Simulation summary

CCHCHCHCCHO(ads) → CCHCHCHC(ads) + HCO(ads) on Ir(211) by rev-vdW-DF2 -> C-C distance in the transition state (breaking bond) 1.82 Å, magnitude of the transition state's imaginary frequency (rigid slab) 352 cm-1, net Bader charge on the adsorbate in the transition state -0.73 e, zero-point correction to the forward barrier -0.02 eV
surface reaction cyclo[CCHCHCCHCH](a) → CHCHCCHCHC(a) on the W(110) facet by rev-vdW-DF2 -> C-C distance in the transition state (breaking bond) 2.00 Å, magnitude of the transition state's imaginary frequency (rigid slab) 370 cm-1, net Bader charge on the adsorbate in the transition state -2.02 e, zero-point correction to the forward barrier -0.08 eV
CHCC(a) → CH(a) + C2(a) at the Si-terminated TaSi2(10-12) surface by rev-vdW-DF2 -> C-C distance in the transition state (breaking bond) 2.00 Å, magnitude of the transition state's imaginary frequency (rigid slab) 438 cm-1, net Bader charge on the adsorbate in the transition state -3.19 e, zero-point correction to the forward barrier -0.07 eV
CCCC* dissociation to 2 C2* on Rh(111) by rev-vdW-DF2 -> C-C distance in the transition state (breaking bond) 2.28 Å, magnitude of the transition state's imaginary frequency (rigid slab) 227 cm-1, net Bader charge on the adsorbate in the transition state -1.14 e, zero-point correction to the forward barrier -0.06 eV
the reaction CCC(C)CCHCO* → CHCC(C)CC* + CO* on Ru(10-11) by rev-vdW-DF2 -> C-C distance in the transition state (breaking bond) 1.60 Å, magnitude of the transition state's imaginary frequency (rigid slab) 82 cm-1, net Bader charge on the adsorbate in the transition state -1.72 e, zero-point correction to the forward barrier -0.07 eV
reaction acac* → CH3C(CH)O* + CH3CO* on Mo(110), acac: acetylacetonate by rev-vdW-DF2 -> C-C distance in the transition state (breaking bond) 1.96 Å, magnitude of the transition state's imaginary frequency (rigid slab) 292 cm-1, net Bader charge on the adsorbate in the transition state -1.72 e, zero-point correction to the forward barrier -0.05 eV
CHCHCC(a) → C2H2(a) + C2(a) at the Si-terminated CoSi2(111) surface by rev-vdW-DF2 -> C-C distance in the transition state (breaking bond) 2.06 Å, magnitude of the transition state's imaginary frequency (rigid slab) 242 cm-1, net Bader charge on the adsorbate in the transition state -2.69 e, zero-point correction to the forward barrier -0.07 eV
CH3N(CH3)CHC(CH3)(O)O(ads) → CH3N(CH)CH3(ads) + CH3C(O)O(ads) on Cu(111) by rev-vdW-DF2 -> C-C distance in the transition state (breaking bond) 1.86 Å, magnitude of the transition state's imaginary frequency (rigid slab) 374 cm-1, net Bader charge on the adsorbate in the transition state -0.76 e, zero-point correction to the forward barrier -0.06 eV
ring-opening of surface-bound cyclo[CCCCHCH] into CCHCHCC* on the aluminum/iridium-terminated (110) facet of IrAl by rev-vdW-DF2 -> C-C distance in the transition state (breaking bond) 2.09 Å, magnitude of the transition state's imaginary frequency (rigid slab) 363 cm-1, net Bader charge on the adsorbate in the transition state -1.54 e, zero-point correction to the forward barrier -0.06 eV
splitting of CH3CCH* into CH3C* + CH* on the mixed aluminum/nickel-terminated NiAl(110) surface by rev-vdW-DF2 -> C-C distance in the transition state (breaking bond) 2.24 Å, magnitude of the transition state's imaginary frequency (rigid slab) 105 cm-1, net Bader charge on the adsorbate in the transition state -2.25 e, zero-point correction to the forward barrier -0.08 eV
cleavage of adsorbed CH3C into CH3* and C* at the γ-TiAl(110) surface terminated by Al atoms by rev-vdW-DF2 -> C-C distance in the transition state (breaking bond) 2.15 Å, magnitude of the transition state's imaginary frequency (rigid slab) 553 cm-1, net Bader charge on the adsorbate in the transition state -2.27 e, zero-point correction to the forward barrier -0.07 eV
dissociation step CHCCH(a) → CHC(a) + CH(a) on the Si-terminated (10-11) slab of hexagonal MoSi2 by rev-vdW-DF2 -> C-C distance in the transition state (breaking bond) 2.31 Å, magnitude of the transition state's imaginary frequency (rigid slab) 152 cm-1, net Bader charge on the adsorbate in the transition state -3.33 e, zero-point correction to the forward barrier -0.07 eV
CHC(C)C(ads) → CCC(ads) + CH(ads) on Ni(111) by rev-vdW-DF2 -> C-C distance in the transition state (breaking bond) 1.94 Å, magnitude of the transition state's imaginary frequency (rigid slab) 421 cm-1, net Bader charge on the adsorbate in the transition state -1.28 e, zero-point correction to the forward barrier -0.06 eV
elementary step CCC* → C2* + C* on Mo3Si(110) with Si termination by rev-vdW-DF2 -> C-C distance in the transition state (breaking bond) 2.06 Å, magnitude of the transition state's imaginary frequency (rigid slab) 367 cm-1, net Bader charge on the adsorbate in the transition state -2.95 e, zero-point correction to the forward barrier -0.10 eV
the reaction CCHCHCHC* → CHCHCHC* + C* on Al/Sc-terminated Al3Sc(111) by rev-vdW-DF2 -> C-C distance in the transition state (breaking bond) 2.06 Å, magnitude of the transition state's imaginary frequency (rigid slab) 311 cm-1, net Bader charge on the adsorbate in the transition state -4.57 e, zero-point correction to the forward barrier -0.08 eV